DFT results

| Formula | Symmetry | System | Method | Remark | Result |
|---|---|---|---|---|---|
| wurtzite BeO | P63mc | interstitial H next to interstitial H, in its lowest form at each charge | HSE | the pair may not be bound; not checked against measurements | transition level above the valence band top at a hydrostatic volume change of -1.5% (+2/0) 3.947 eV; transition level above the valence band top at a hydrostatic volume change of +1.5% (+2/0) 3.996 eV; transition level above the valence band top at -2% biaxial strain in the (001) plane (+2/0) 3.942 eV; transition level above the valence band top at +2% biaxial strain in the (001) plane (+2/0) 3.889 eV; transition level above the valence band top at -1% strain under uniaxial stress along [100] in the most favourable orientation (+2/0) 3.974 eV; transition level above the valence band top at +1% strain under uniaxial stress along [100] in the most favourable orientation (+2/0) 3.959 eV |
| the reaction MoH2Cp2* → MoHCp2* + H* on Mo/N-terminated β-Mo2N(001) | - | - | r2SCAN+rVV10//rev-vdW-DF2 | the same calculation in rev-vdW-DF2 missed its lab check; it probably has a faster way to split | activation barrier from the adsorbed reactant 0.45 eV; energy of the transition state relative to the gas-phase reactant -3.80 eV |
| bare Ru(0001) surface | - | surface Ru atom (bonded to 9 Ru, and to Cl of the adsorbate; level with the adsorbate-free surface's top heavy atom; one of 4 alike) beside intact adsorbed WCl5, 0.99 nm⁻² coverage | RPBE ΔSCF on r2SCAN+rVV10 geometries | its lab check passed, but had no case like this; at best metastable, as a reacted form is lower | core-level Ru 3d5/2 binding energy (from the Fermi level, calibrated to one measured line) 279.65 eV; core-level Ru 3d5/2 binding-energy shift (relative to the substrate's own line) -0.34 eV |
| adsorbed RuCl₂(CO) on the Ru/Si-terminated (110) surface of CsCl-type RuSi | - | - | r2SCAN+rVV10//rev-vdW-DF2 | the same calculation in rev-vdW-DF2 missed its lab check | formation energy (against Ru(s), CH4(g), H2O(g), HCl(g) and H2(g)) 0.07 eV |
| Ta | Im3̄m, No. 229 | freestanding (100) thin film (t = 1.16 nm), conduction along [001] at 300 K, 7 atomic planes thick | PBEsol + non-self-consistent spin-orbit coupling on rescaled r2SCAN geometries | not checked against measurements | ballistic conductance per width 15.7 G₀/nm; ballistic conductance per cross-sectional area 1.06 ×10¹⁵ S/m²; ratio to the bulk's ballistic conductance per area 0.569; ratio to the bulk's conductivity (at the same constant relaxation time) 0.432 |
| p(2×1)-O/Mo(110) (0.5 ML, threefold hollow) | - | surface Mo atom (bonded to O and 10 Mo, and to Cl of the adsorbate; 1.1 Å below the adsorbate-free surface's top heavy atom) beside reacted AlMe2Cl (split into CH3AlCl (on Mo and O) and CH3 (on Mo)), 0.89 nm⁻² coverage | PBEsol ΔSCF on r2SCAN+rVV10 geometries | its lab check passed, but had no case like this; other products may be lower | core-level Mo 3d5/2 binding energy (from the Fermi level, calibrated to one measured line) 227.88 eV; core-level Mo 3d5/2 binding-energy shift (relative to the substrate's own line) -0.01 eV |
| amorphous SiO₂ film surface with an areal OH density of 4.1/nm² | - | reaction [C6H4N3]* + Mo(CO)6 → [C6H4N3]Mo(CO)5* + CO at a full inhibitor layer of benzotriazole (bound by benzotriazole + OH* → C6H4N3* + H2O; 2.1 per nm²), less one molecule per cell,, 10 Pa gas pressure, 1.45 nm² cell | transition-state theory on r2SCAN+rVV10 | not checked against measurements; from a constrained structure, not a true saddle; one patch of a glass that a learned potential made; the reference layer relaxed to a lower form; the slab has a lower form; with estimated vibrations | log10 of the net rate per site in s⁻¹, ignoring competing reactions (150 °C) -11.0; log10 of the net rate per site in s⁻¹, ignoring competing reactions (250 °C) -8.8; log10 of the net rate per site in s⁻¹, ignoring competing reactions (350 °C) -7.3 |
| otherwise H-covered Si(001)-2×1 | - | band of the Si-H stretch of SiH bonded to Cl and two Si (one mode per cell) at the reacting site before the step Cl* + H* → HCl(g) (with both atoms from the first of two neighbouring top atoms that aren't dimerised (SiH-Cl and GeH-H); each site atom also has an outer H), 2.4 nm² cell | r2SCAN+rVV10 | not checked against measurements; this method's intensities are noisy on Si and Ge, and weak ones by twofold or more | infrared intensity (per cell, field normal to the surface) 0.0 km/mol |
| pristine W(110) | - | Mo(CO)6 adsorbed on a full inhibitor layer of butylamine (bound by BuNH2 → C4H10N* + ½ H2; 6.1 per nm²), 10 Pa gas pressure, 1.48 nm² cell | transition-state theory on r2SCAN+rVV10 | not checked against measurements; with estimated vibrations | log10 of the equilibrium fractional coverage by the intact molecule, ignoring reactions (250 °C) -10.1 |
| RuAl | Pm3̄m, No. 221 | freestanding (111) thin film (t = 1.12 nm), 13 atomic layers, Al-terminated on both sides, ordered N adlayer of 6.5 atoms/nm² on the top surface, T = 300 K, transport along [12̄1] | PBEsol on rescaled r2SCAN geometries | not checked against measurements | ballistic conductance per width 8.81 G₀/nm; ballistic conductance per cross-sectional area 0.611 ×10¹⁵ S/m²; ratio to the bulk's ballistic conductance per area 0.445; ratio to the bulk's conductivity (at the same constant relaxation time) 0.199; ratio to the clean film's ballistic conductance (along the same crystal direction) 0.822 |
| Li interstitial in hydrogenated amorphous silicon carbonitride (a-SiCN:H, 21 at.% H) | - | charge state +1, EF at midgap, averaged over the lowest-energy site of each cell | PBEsol on r2SCAN geometries | not checked against measurements; the glass is a bond-switching model; the guest binds to a flaw of the glass in some cells; the glass settled further in some cells | solution energy (against bulk Li) -1.18 eV; solution energy (against a free Li atom) -2.86 eV |
| gaseous BCl2Br⁺ | - | doublet, cation of: bromodichloroborane | ωB97X-D3(BJ) | - | harmonic wavenumber (mode 1 of 6 in ascending order) 151 cm-1; harmonic wavenumber (mode 2 of 6 in ascending order) 203 cm-1; harmonic wavenumber (mode 3 of 6 in ascending order) 374 cm-1; harmonic wavenumber (mode 4 of 6 in ascending order) 402 cm-1; harmonic wavenumber (mode 5 of 6 in ascending order) 701 cm-1; harmonic wavenumber (mode 6 of 6 in ascending order) 1150 cm-1 |
| F diffusion in bulk fcc Al | - | - | GGA-PBEsol | the same calculation in r2SCAN missed its lab check | migration barrier of the pair of substitutional F and a vacancy on Al sites 0.84 eV; migration barrier of the interstitial F 0.49 eV |
| o-HfO₂ | Pca2₁, No. 29 | nearest-neighbor C_O–C_O pair, minimum-energy configuration at every charge state | r²SCAN | not checked against measurements | lowest principal value of the elastic dipole (positive if it expands the crystal) (charge +2, Fermi level at the valence band top) -0.9 eV; middle principal value of the elastic dipole (positive if it expands the crystal) (charge +2, Fermi level at the valence band top) 11.6 eV; highest principal value of the elastic dipole (positive if it expands the crystal) (charge +2, Fermi level at the valence band top) 25.1 eV |
| gas-phase dissociative ionization e⁻ + TeHPh → TeH⁺ + Ph + 2 e⁻ | - | - | CCSD(T)//ωB97X-D3(BJ) | not checked against measurements | thermochemical threshold energy at 0 K 11.68 eV |
| amorphous SiBCN with 8% H (modelled as Si28B24N54C8H10) | - | one CH4 molecule, at one cell's lowest site, centred 2.61 Å from the nearest atom of the undisturbed glass, closest contact H to H 2.04 Å | r2SCAN on r2SCAN+rVV10 geometries | not checked against measurements; the glass is a bond-switching model; bonds of the glass change; for the intact gas, which may also react with the glass; counted from a lower form of the glass | solution energy (from the free gas, negative if bound) 0.25 eV |
| HiPr-amd adsorbed on Si-terminated NiSi2(111) | - | HiPr-amd: N,N'-diisopropylacetamidine | rev-vdW-DF2 | - | shortest bond from adsorbate N to surface Si 1.92 Å; longest C-C bond length within the adsorbate 1.53 Å; longest C-N bond length within the adsorbate 1.50 Å |
| zinc-blende GaAs | - | Va_As, charge 0, spin 1/2, about Cs symmetry, nucleus: Ga with 4 As at 2.45 to 2.46 Å, 4.13 Å from the atom with the most spin | HSE | this charge is never the stable one; the isotropic part lacks core polarization | isotropic ⁶⁹Ga hyperfine coupling a 113 MHz; axial ⁶⁹Ga hyperfine coupling b (A∥ = a + 2b) 5.32 MHz |
| CrB-type TaB | - | - | r2SCAN+SOC + Boltzmann transport | the same calculation in r2SCAN missed its lab check | electron mean free path at 295 K, as ρλ over the phonon-limited resistivity (along a) 15.5 nm; electron mean free path at 295 K, as ρλ over the phonon-limited resistivity (along b) 15.7 nm; electron mean free path at 295 K, as ρλ over the phonon-limited resistivity (along c) 15.3 nm; current-weighted electron mean free path at 295 K (along a) 17.2 nm; current-weighted electron mean free path at 295 K (along b) 17.2 nm; current-weighted electron mean free path at 295 K (along c) 16.8 nm |
| amorphous-phase Ga₂O₃ | - | O atom (bonded to 3 Ga; 2.33 Å from the defect) at an O vacancy holding two H (charge 0; as two H on metals; the missing O was bonded to 4 Ga; nearest metals Ga at 1.8 Å, Ga at 2.1 Å, Ga at 2.2 Å, Ga at 2.3 Å and Ga at 3.2 Å) | r²SCAN | not checked against measurements; a learned potential made the glass; with the core hole its sign may differ | initial-state O 1s binding-energy shift (relative to its element's mean in the defect-free film) 0.51 eV; initial-state O 1s binding-energy shift (relative to the same atom without the defect) 0.18 eV |
| clean TaC(100) surface with an adsorbed Ag_6 cluster | - | energetically best arrangement flat on the substrate | r2SCAN+rVV10 | - | shortest Ag-Ag distance within the cluster 2.76 Å; shortest distance to a surface C atom 2.51 Å; net Bader charge on the cluster -0.54 e; net Hirshfeld spin moment on the cluster 0.0 μB; adhesion energy against the free cluster frozen in this shape (positive if bound) 6.83 eV |
| gaseous Cu(acac)(NH3) | - | name: (acetylacetonato)(ammine)copper | ωB97M-V//ωB97X-D3(BJ) | the ion is at best metastable | Cu 4s share of the extra electron's orbital in the fragmented anion 78 %; share of the extra electron's orbital in the fragmented anion that lies outside the free atoms' occupied shells 14 %; root-mean-square radius of the extra electron's orbital in the fragmented anion 2.4 Å |
| added Cs atom in organosilicate glass (SiCOH), methyl-to-silicon ratio 2:3 | - | +1 charge state, average over supercells | HSE06 on r2SCAN geometries | not checked against measurements; the glass is a bond-switching model | barrier to migrate 10 Å from its lowest site 0.89 eV |
| gaseous SiMeI3 | - | name: triiodo(methyl)silane | ωB97M-V//ωB97X-D3(BJ) | - | change in the cation's energy on relaxing from the neutral's geometry (the cation is rearranged) -0.48 eV; change in the anion's energy on relaxing from the neutral's geometry -1.15 eV |